Computed values

Crystal; Symmetry; Theory; Result
ordered Cd0.5Hg0.5S0.5Te0.5; P3m1; Stillinger-Weber (force field); "modulus of rigidity (Hill average) 21.07 GPa; VRH-averaged elastic modulus E 55.11 GPa; C11 70.66 GPa; C12 31.49 GPa; C13 34.74 GPa; C33 91.51 GPa"
Ni3Al4; C2/m; EAM (force field); "modulus of rigidity (Hill average) 42.02 GPa; VRH-averaged elastic modulus E 114.2 GPa"
ordered Mg0.5Cd0.5SnO3; R3; MACE-MPA-0 (machine-learned potential); "modulus of rigidity (Hill average) 56.49 GPa; VRH-averaged elastic modulus E 148.6 GPa; C11 258.4 GPa; C12 120.7 GPa; C13 75.39 GPa; C33 181.8 GPa"
NbTi2CN2; Imm2; MACE-MPA-0 (machine-learned potential); "modulus of rigidity (Hill average) 166.2 GPa; VRH-averaged elastic modulus E 414.8 GPa; Poisson's ratio (Voigt–Reuss–Hill average) 0.248; longitudinal sound speed in the polycrystalline material 8.883 km/s; aggregate shear-wave velocity V_S 5.141 km/s; Debye temperature Θ_D from the average sound velocity 786.8 K"